formula & system & functional & remark & base-10 logarithm of the reaction probability per incident gas molecule at 300 °C, if not blocked by the layer \\
\hline
the reaction CH3CH2I* → CH2CH2I* + H* on Mo(110) precovered with 4.5 N(CH3)2 per nm² & 1.12 nm² cell & harmonic transition-state theory on r2SCAN+rVV10//rev-vdW-DF2 & the same calculation in rev-vdW-DF2 missed its lab check on clean surfaces' barriers; the layer rearranges into a higher form than its reference, and a lower one may exist; a lower path, on which other bonds change too, may exist; may be too fast, as any rise to the separated fragments isn't counted; a reactant or product has no intact minimum & -6.2 \\
splitting of surface-bound HCOOH into surface-bound CHOH and O on the rhodium (111) surface already carrying 1.9 cyclopentadienyl ligands per square nanometer & surface cell area 1.57 nm² & harmonic transition-state theory on r2SCAN+rVV10//rev-vdW-DF2 & the same calculation in rev-vdW-DF2 missed its lab check on clean surfaces' barriers; any barrier to entering the layer is left out; the slab's lower magnetic state isn't used & -4.9 \\
splitting of surface-bound CH$_{3}$CH(CH$_{3}$)OH into surface-bound CH$_{3}$CH(CH$_{2}$)OH and H on the ruthenium (0001) surface already carrying 1.9 cyclopentadienyl ligands per square nanometer & surface cell area 1.59 nm² & harmonic transition-state theory on RPBE//rev-vdW-DF2 & any barrier to entering the layer is left out; may be too fast, as any rise to the separated fragments isn't counted & -15.6 \\
N2H4* decomposition to 2 NH2* on the (111) surface of iridium already carrying 1.9 cyclopentadienyl (Cp) groups per square nanometer & cell cross-section 1.61 nm^2 & harmonic transition-state theory on r2SCAN+rVV10//rev-vdW-DF2 & the same calculation in rev-vdW-DF2 missed its lab check on clean surfaces' barriers; the layer has a lower arrangement that the search missed; any barrier to entering the layer is left out & 0.0 \\